Compound  System  Functional  Remark  Result
the gas-phase ligand exchange Ni(CH2CHCH2)Cp + SiH2I2 → NiCpI + SiH2ICH2CHCH2  -  PBE0-D3(BJ)//ωB97X-D3(BJ)  not checked against measurements; part of the path wasn't followed, so the barrier may be higher  enthalpy of the singlet transition state for step 2 of 2 relative to the separated reactants at 298 K 60.5 kJ/mol
gas-phase reaction CoCp(CO)2 + SiF(OSiH3)3 → CoF(CO)2 + Si(OSiH3)3(cyclo[CHCHCHCHCH])  second reactant: a molecular model of a fluoride; surface modeled: silica  ωB97M-V//ωB97X-D3(BJ)  not checked against measurements; another of the model's groups binds in the highest saddle, which may lie too low  enthalpy of the singlet transition state for step 2 of 2 relative to the separated reactants at 298 K 196.3 kJ/mol
gas-phase ligand exchange MoCp2Cl2 + AlCl3 → MoCpCl3 + AlCpCl2  -  PW6B95-D3(BJ)//ωB97X-D3(BJ)  not checked against measurements; spin-contaminated  enthalpy of the singlet transition state for step 2 of 2 relative to the separated reactants at 298 K 65.8 kJ/mol
homogeneous gas reaction in which Al(CH₃)₂Cl and TiCl₄ swap ligands to yield Al(CH₃)Cl₂ and Ti(CH₃)Cl₃  -  PW6B95-D3(BJ)//ωB97X-D3(BJ)  not checked against measurements; the saddle lies below the separated products; part of the path wasn't followed, so the barrier may be higher  298 K enthalpy of the transition structure on the singlet PES relative to infinitely separated reactants -6.6 kJ/mol
vapor-phase conversion of Si(OCH₃)₄ to Si(N(CH₃)₂)(OCH₃)₃ by ligand exchange with SiH₃N(CH₃)₂ (byproduct SiH₃OCH₃)  -  PBE0-D3(BJ)//ωB97X-D3(BJ)  not checked against measurements  enthalpy of the singlet transition state for step 2 of 2 relative to the separated reactants at 298 K 27.9 kJ/mol
the gas-phase protolysis Sc(acac)3 + HI → Sc(acac)2I + Hacac  Hacac: acetylacetone (enol), acac: acetylacetonate  ωB97M-V//ωB97X-D3(BJ)  this method missed its lab check on activation energies  enthalpy of the singlet transition state for step 1 of 2 relative to the separated reactants at 298 K -20.8 kJ/mol
the gas-phase oxygen transfer Pt(PF3)3 + N2O → PtO(PF3)3 + N2  -  r²SCAN-D4//ωB97X-D3(BJ)  the same calculation in ωB97M-V missed its lab check on activation energies; strong spin-orbit coupling is left out; a far lower saddle may exist  enthalpy of the activated complex at 298 K relative to the separated-reactant asymptote (triplet route, elementary step 1 of 2) 232.0 kJ/mol
gas-phase ligand exchange between V(N(CH₃)₂)4 and AlH₃ yielding VH(N(CH₃)₂)3 and AlH₂(N(CH₃)₂)  -  PBE0-D3(BJ)//ωB97X-D3(BJ)  not checked against measurements  enthalpy of TS 1 of 2 at 298 K relative to the separated reactants, doublet surface -18.8 kJ/mol
homogeneous gas reaction in which NiCl₂ and Al(C₂H₅)₃ swap ligands to yield Ni(C₂H₅)Cl and Al(C₂H₅)₂Cl  -  ωB97M-V//ωB97X-D3(BJ)  not checked against measurements  enthalpy of the singlet transition state for step 2 of 2 relative to the separated reactants at 298 K -89.3 kJ/mol
gas-phase ligand exchange Ir(acac)(cod) + Al(CH3)2Cl → Ir(cod)Cl + Al(acac)(CH3)2  acac: acetylacetonate, cod: 1,5-cyclooctadiene  PW6B95-D3(BJ)//ωB97X-D3(BJ)  not checked against measurements; one step's saddle wasn't found in DFT  enthalpy of the singlet transition state for step 2 of 2 relative to the separated reactants at 298 K -91.1 kJ/mol
gas-phase ligand exchange MoO2I2 + Al(N(CH3)2)3 → MoO2(N(CH3)2)I + Al(N(CH3)2)2I  -  PBE0-D3(BJ)//ωB97X-D3(BJ)  not checked against measurements  enthalpy of the singlet transition state for step 2 of 2 relative to the separated reactants at 298 K -108.4 kJ/mol
gas-phase ligand exchange MoO2(acac)2 + SiH3N(CH3)2 → MoO2(N(CH3)2)(acac) + SiH3OC(CH3)(CHC(CH3)(O))  acac: acetylacetonate  PBE0-D3(BJ)//ωB97X-D3(BJ)  not checked against measurements  enthalpy of the singlet transition state for step 1 of 2 relative to the separated reactants at 298 K 78.1 kJ/mol